compound & space group & system & theory & remark & result \\
\hline
MnAl$_6$Si$_2$(10$\bar{1}$0) slab & P$\bar{6}$2m & 11.8 Å thick film & r2SCAN & doubtful & density of states within about 0.2 eV of the Fermi energy 0.323 states/eV per atom \\
ZrPd$_{14}$Sn & P4/mmm & neutral O interstitial, vs. pure elements, 32 atoms/cell & HSE06 & doubtful: it includes the strain energy of another functional's geometry & E$_f$ 0.2 eV \\
M-type gadolinium tantalate(010) slab & - & 16.5 Å thick film & HSE12 & - & magnetic moment 1.2 μB per atom \\
Cd$_4$HgZn$_3$Se$_8$ & Cm & neutral Cd vacancy (site 4 of 4), vs. pure elements, 32 atoms/cell & LDA & doubtful: it includes the strain energy of another functional's geometry & E$_f$ 3.2 eV \\
Rh$_2$WO$_6$(001) slab & P4$_2$/mnm & 18.0 Å thick film & PBEsol & - & surface energy 1.6 J m-2 \\
Ba6IrPtAu2 & R3 & neutral Pt interstitial, 30-atom cell, from the pure elements & HSE06 & doubtful: it includes the strain energy of another functional's geometry & E$_f$ -1.2 eV \\
Rb$_2$NaAs & Cmcm & - & r2SCAN & - & volume per atom 36 Å³ per atom \\
Sc$_3$Hf$_3$MnTeSe & P$\bar{6}$ & - & rVV10 & - & volume per atom 21 Å³ per atom \\
Ca$_3$Mg$_2$Au$_3$ & P6$_3$/mcm & neutral Mg on the Ca site, vs. pure elements, 32 atoms/cell & PBEsol & - & E$_f$ 0.4 eV \\
monoclinic wolframite scandium niobate & - & Mo substituting for Nb, sublattice concentration 1/4 & r2SCAN & - & total spin moment m$_s$ of the cell 1 μB \\
BaSrCu2Si2 & P-3m1 & - & PET-OMAD-S (machine-learned potential) & - & volume per atom 23 Å³ per atom \\
Zr$_2$CoNi(100) slab & P2$_1$/m & 9.8 Å thick film & r²SCAN+rVV10 & - & surface energy 1.8 J m-2 \\
ytterbium phosphide (YbP) & Fm$\bar{3}$m & neutral P self-interstitial, 32-atom supercell & PBEsol & - & density of states within about 0.4 eV of the Fermi energy 4.989 states/eV per atom \\
HfZrAg$_2$(110) slab & P4mm & 9.7 Å thick film & v2-sregTM & - & density of states within about 0.2 eV of the Fermi energy 0.716 states/eV per atom \\
SrSiV2O8 & P-3 & (10-10) surface, 13.8 Å film & HISS & - & ionization energy 10.1 eV \\
Sc$_2$SeS & R3m & - & HSE06 & doubtful: it includes the strain energy of another functional's geometry & enthalpy of formation -1.9 eV atom⁻¹ \\